Computed values

Task: estimate the r2SCAN ΔSCF on r2SCAN+rVV10 geometries result for a surface Si atom (bonded to 3 N, and to O of the adsorbate; 0.4 Å above the adsorbate-free surface's top heavy atom; one of 2 alike) beside intact adsorbed O3 on bare β-Si3N4(10-10) (coverage 0.76 per nm²) (remark: its lab check passed, but had no case like this; a bond of the surface opens).
Answer: Si 2p3/2 core-level binding energy (CLBE, from the surface's pre-adsorption vacuum level, aligned to one measured peak) 107.74 eV, E$_{B}$(Si 2p3/2) − E$_{B}$(substrate Si 2p3/2) 0.35 eV, initial-state Si 2p3/2 chemical shift referenced to the substrate signal 0.09 eV and core-hole screening contribution to the Si 2p3/2 BE shift relative to the substrate signal 0.26 eV

Q: What does PBEsol ΔSCF on r2SCAN+rVV10 geometries give for a Si atom (in Cl3Si; bonded to 3 Cl, and to O of the surface) of reacted SiCl4 (split into Cl3Si (on Hf and O) and Cl (on Hf)) on monoclinic HfO$_{2}$(001) after fluorination, with 7.6 F atoms/nm² in bridge sites (areal coverage of 0.95 per square nanometer) (remark: its lab check passed, but had no case like this; one of several forms of this termination; the surface is metastable, as it has a lower form; other products may be lower)?
A: The Si 2p3/2 core-level binding energy (CLBE, from the surface's pre-adsorption vacuum level, aligned to one measured peak) is 108.90 eV.

Task: estimate the r2SCAN ΔSCF on r2SCAN+rVV10 geometries result for a Si atom (bonded to 2 N and 2 C) of intact adsorbed SiMe2(NMe2)2 on bare (010) face of beta-Ga$_{2}$O$_{3}$ (areal coverage of 0.73 per square nanometer) (remark: its lab check passed, but had no case like this; the surface is metastable, as it has a lower form; at best metastable, as a reacted form is lower).
Answer: Si 2p3/2 core-level binding energy (CLBE, from the surface's pre-adsorption vacuum level, aligned to one measured peak) 108.06 eV

Q: What does PBEsol ΔSCF on r2SCAN+rVV10 geometries give for a surface Si atom (bonded to 3 Si, and to N of the adsorbate; 0.3 Å below the adsorbate-free surface's top heavy atom; one of 2 alike) beside intact adsorbed Ta(NtBu)(NEt2)3 on Si(100)-p(2×2) (clean, buckled dimers) (areal coverage of 0.42 per square nanometer) (remark: its lab check passed, but had no case like this; at best metastable, as a reacted form is lower)?
A: The Si 2p3/2 core-level binding energy (CLBE, from the surface's pre-adsorption vacuum level, aligned to one measured peak) is 104.74 eV and the E$_{B}$(Si 2p3/2) − E$_{B}$(substrate Si 2p3/2) is 0.40 eV.

Task: estimate the HSE06 ΔSCF on r2SCAN+rVV10 geometries result for a Si atom (in Cl3Si; bonded to 3 Cl, and to Al of the surface) of the adsorbed product of the step Si2Cl6 → SiCl3* + SiCl3* (SiCl3 = trichlorosilyl) on bare AlN(10-10) surface (areal coverage of 1.08 per square nanometer) (remark: its lab check passed, but had no case like this; the product may have lower forms).
Answer: Si 2p3/2 core-level binding energy (CLBE, from the surface's pre-adsorption vacuum level, aligned to one measured peak) 107.32 eV

Q: What does HSE06 ΔSCF on r2SCAN+rVV10 geometries give for a surface Si atom (bonded to 3 O, and to O of the adsorbate; 2.3 Å below the adsorbate-free surface's top heavy atom) beside reacted RuO4 (turned into CH3O4Ru (with CH3 from the slab, on Si)) on CH$_{3}$-terminated α-cristobalite SiO$_{2}$(101) (4.9 Si-CH$_{3}$/nm²) (areal coverage of 0.61 per square nanometer) (remark: its lab check passed, but had no case like this; other products may be lower)?
A: The Si 2p3/2 core-level binding energy (CLBE, from the surface's pre-adsorption vacuum level, aligned to one measured peak) is 107.49 eV and the E$_{B}$(Si 2p3/2) − E$_{B}$(substrate Si 2p3/2) is 0.02 eV.

Task: estimate the PBEsol ΔSCF on r2SCAN+rVV10 geometries result for a Si atom (bonded to 2 H and 2 N, and to N of the surface) of intact adsorbed SiH2(NHtBu)2 on clean, distorted cubic TaN(100) surface (areal coverage of 0.65 per square nanometer) (remark: its lab check passed, but had no case like this; the thin slab distorts; the surface is metastable, as it has a lower form; the slab is probably too thin, so it may be 0.4 eV off).
Answer: Si 2p3/2 binding energy (referenced to the Fermi level, calibrated to one measured line) 102.20 eV

Task: estimate the HSE06 ΔSCF on r2SCAN+rVV10 geometries result for a Si atom (in Cl3Si; bonded to 3 Cl, and to Ge of the surface) of reacted SiCl4 (split into Cl3Si (on Ge) and Cl (on Si)) on uncovered (100) face of Si$_{0.5}$Ge$_{0.5}$, reconstructed into asymmetric dimers with primitive (2×2) periodicity (areal coverage of 0.82 per square nanometer) (remark: its lab check passed, but had no case like this; one random arrangement of the alloy; other products may be lower).
Answer: Si 2p3/2 core-level binding energy (CLBE, from the surface's pre-adsorption vacuum level, aligned to one measured peak) 107.35 eV and E$_{B}$(Si 2p3/2) − E$_{B}$(substrate Si 2p3/2) 3.12 eV

Task: estimate the RPBE ΔSCF on r2SCAN+rVV10 geometries result for a surface Si atom (bonded to 4 Ni and Si, and to Sn of the adsorbate; 0.1 Å above the adsorbate-free surface's top heavy atom) beside intact adsorbed Sn(NMe2)4 on bare (010) surface of NiSi (space group Pnma, b < a and b < c) (areal coverage of 0.44 per square nanometer) (remark: its lab check passed, but had no case like this; the thin slab distorts; the surface is metastable, as it has a lower form; at best metastable, as a reacted form is lower).
Answer: Si 2p3/2 binding energy (referenced to the Fermi level, calibrated to one measured line) 99.12 eV and E$_{B}$(Si 2p3/2) − E$_{B}$(substrate Si 2p3/2) -0.56 eV